Calculated properties

RPBE//r2SCAN+rVV10 run on α-cristobalite SiO2(101) with a single-silanol density of 4.9 nm⁻², reaction O-AlMe2* + NH2 → O-AlMe(CH2)* + NH3 (hydrogen abstraction by a radical; following O-H* + AlMe3 → O-AlMe2* + CH4; the grafted Al is bonded to one O and one OH of the surface), A_cell = 1.63 nm² (remark: not checked against measurements; depends by tenths of an eV on whether the radical is hydrogen-bonded; depends on whether the radical takes a hydrogen bond) finished: energy barrier relative to the adsorbed reactants = 0.17 eV, energy of the transition state with respect to the infinitely separated reactants = -0.01 eV, reverse barrier height measured from the adsorbed product state = 0.57 eV, overall activation energy (maximum energy increase from any state to any later state, including desorption) = 0.17 eV
HSE06 on r2SCAN+rVV10 geometries run on o-HfO2 (Pca2₁, polar), pinned to the (111) surface mesh of the polar phase at 0% biaxial strain, own lowest-energy film orientation (remark: not checked against measurements) finished: calculated bandgap energy = 6.14 eV
DFT (r2SCAN) run on non-crystalline In–Ga–Zn oxide with [In]:[Ga]:[Zn] = 1:3:2, Ga atom (bonded to 5 O; 3.72 Å from the defect) at interstitial H (charge -1; as a hydroxyl; nearest metals Ga at 2.4 Å, Zn at 2.5 Å, In at 3.1 Å, Ga at 3.4 Å and Zn at 3.7 Å) (remark: not checked against measurements; a learned potential made the glass; it may ionize in a larger cell; metals trap two of the electrons, and in HSE06 such forms are almost never as stable as charge +1; without the cell's charged background, about 0.2 eV higher per unit of positive charge; with the core hole its sign may differ) finished: initial-state gallium 1s core-electron binding energy minus its mean value in the film without defects = -0.07 eV, initial-state Ga 1s core-level shift (CLS) from the same atom's binding energy in the pristine structure = -0.01 eV
ωB97M-V//ωB97X-D3(BJ) run on gas-phase dissociative ionization e⁻ + WMe5 → WMe4 + CH3⁺ + 2 e⁻ (remark: not checked against measurements) finished: thermochemical threshold at 0 K = 11.43 eV
r2SCAN with HSE06 band edges run on tetragonal perovskite barium titanate, Mo_Ba center (remark: the perfect host is probably unstable at 0 K; less sure for a partly filled d or f shell; a charge may not be stable; the host's gap is unsure) finished: (4+/3+) CTL above the VBM = 1.91 eV, (4+/3+) CTL below the CBM = 1.40 eV, (3+/2+) CTL above the VBM = 2.00 eV, (3+/2+) CTL below the CBM = 1.31 eV
PBEsol + a Boltzmann size-effect model run on ScRu3C in Pm-3m, Fuchs–Sondheimer p = 0, no grain-boundary scattering, averaged over orientations (remark: not checked against measurements; its bulk resistivity comes from a calculation that missed its lab check) finished: square-wire resistivity at 295 K and 5 nm linewidth = 43.1 uOhm cm, square-wire resistivity at 295 K and 10 nm linewidth = 30.0 uOhm cm, square-wire resistivity at 295 K and 20 nm linewidth = 23.4 uOhm cm, square-wire resistivity at 295 K and 50 nm linewidth = 19.5 uOhm cm
ωB97M(2)//PBE0-D3(BJ) run on gas-phase reaction AlH(CH3)2 → Al(CH2)(CH3) + H2 (remark: not checked against measurements) finished: ΔH_rxn at 298 K = 274.7 kJ/mol
DFT (r2SCAN) run on symmetric [1-100] tilt GB on the (11-26) plane in hcp Re (remark: not checked against measurements) finished: work of separation = 5.56 J/m^2